DFT results

Compound; Case; Theory; As Bader charge q (ground state) [e]; Change in As Bader charge relative to the perfect crystal [e]
zinc-blende GaAs; Mo interstitial defect (Mo_i), charge 0, atom: As with 4 Ga at 2.44 to 2.51 Å and 1 Mo at 2.86 Å, 2.9 Å from the defect; r²SCAN; -0.73; -0.06